Calculated properties

DFT (r2SCAN) predicts that B2 IrAl has a density of states within about 0.4 eV of the Fermi energy of 0.320 states/eV per atom.
hybrid DFT (HSE06) gives HgGeTe (P3m1, no. 156) (remark: doubtful: it includes the strain energy of another functional's geometry) an E_f of 0.02 eV per atom.
SCAN+rVV10 gives a neutral Zr-site vacancy in Zr2MoB6 (P6/mmm, no. 191) (27-atom cell) a density of states within about 0.4 eV of the Fermi energy of 0.281 states/eV per atom.
vdW-DF3-opt1 gives neutral interstitial Cu in Ba2Sr2Cu (P4/mmm, no. 123) (30-atom cell) a density of states within about 0.4 eV of the Fermi energy of 1.082 states/eV per atom.
DFT (r2SCAN) gives Co3PtAl4 (R3, no. 146) a VRH Poisson's ratio of 0.278, a speed of sound (longitudinal, polycrystalline) of 5.990 km s⁻¹, a speed of sound (shear waves, polycrystal) of 3.321 km s⁻¹ and an elastic Debye temperature θ_D of 471.9 K.
hybrid DFT (HSE06) predicts that the (100) surface of CoPt4Ni4 (I4/mmm) (15.8 Å film) has a density of states within about 0.2 eV of the Fermi energy of 0.294 states/eV per atom, a DOS spin polarization near E_F of -21.63 % and a largest local magnetic moment (spin contribution) of 2.456 Bohr magnetons.
SCAN+rVV10 gives MoIr2 (I4_1/amd, no. 141) a calculated bandgap energy of 0.00 eV.
hybrid DFT (HSE06) predicts that the (110) surface of Rb2PdH2 (I4/mmm) (9.0 Å film) has an electron affinity of 1.50 eV.
hybrid DFT (HSE06) gives the (10-10) face of Al3As2Sb (P6_3mc, no. 186) (3.6 Å film) an ionization potential (IP) of 5.53 eV.
DFT (r2SCAN) gives a neutral Au-on-Al antisite in Hf3Au2Al (Fd-3m, no. 227) (24-atom cell) an average outward movement of the atoms coordinating the defect site of 0.085 Å and a maximum host-atom displacement of 0.086 Å.
PET-OMat-S (machine-learned potential) predicts that the (100) face of UPtGe (Imm2, no. 44) (8.7 Å film) has a surface formation energy of 1.31 J m-2.
r2SCAN+D3(BJ)-ATM gives Pd substituting for Zn in zinc-blende ZnS (F-43m) (1 in 16) a substitution energy of 2.97 eV.